Calculated properties

freestanding (101)-oriented Hf0.5Zr0.5O2 thin film 8 cation layers thick, cut from the ferroelectric orthorhombic Pca2_1 phase, polarization along c, alternating Hf and Zr planes, 3 O replaced by NH per 37 Å² cell on each surface by HSE06 on r2SCAN+rVV10 geometries (remark: not checked against measurements; includes the effect of the field from its faces' net charge; it may have no barrier to the lower form; only metastable) => slab excess energy over the bulk crystal and isolated NH3 and H2O at 0 K, divided by the combined area of both faces 2.924 J m⁻²